First-principles data

Ge dangling bond backed by two Si and one Ge near the interface of SiO$_{2}$ on relaxed Si$_{0.75}$Ge$_{0.25}$(001), 1.4 Å into the Si0.75Ge0.25 from interface 1, total charge 0, reaction: Ge• + H2O → Ge-OH + H by hybrid DFT (HSE06) (remark: one path at one site in one model; the bonds that change differ from those named; the released atom ends up bonded, not free; not checked against measurements) -> IS energy referenced to the separated reactants, neutral dangling bond and gas-phase H$_{2}$O 0.30 eV
Si dangling bond (Si_2O≡Si•) near the interface of the HfO$_{2}$/SiO$_{2}$ stack with Si(001) (model 2), 0.5 Å into the Si from interface 1, the upper (001) face of Si against SiO2, total charge 0, reaction: Si• + H2O → Si-OH + H by HISS (remark: one path at one site in one model; the released atom ends up bonded, not free; not checked against measurements) -> IS energy referenced to the separated reactants, neutral dangling bond and gas-phase H$_{2}$O -0.17 eV, E$_{TS}$ relative to neutral DB + H$_{2}$O(g) 0.39 eV, energy of the final state with respect to the neutral dangling bond plus free H$_{2}$O -1.94 eV
Ge dangling bond backed by two Si and one Ge near the interface of SiO$_{2}$ on relaxed Si$_{0.5}$Ge$_{0.5}$(001), 1.4 Å into the Si0.5Ge0.5 from interface 1, total charge 0, reaction: Ge• + H2O → Ge-OH + H by HISS (remark: one path at one site in one model; the released atom ends up bonded, not free; not checked against measurements) -> IS energy referenced to the separated reactants, neutral dangling bond and gas-phase H$_{2}$O 0.12 eV, E$_{TS}$ relative to neutral DB + H$_{2}$O(g) 1.92 eV, energy of the final state with respect to the neutral dangling bond plus free H$_{2}$O 0.92 eV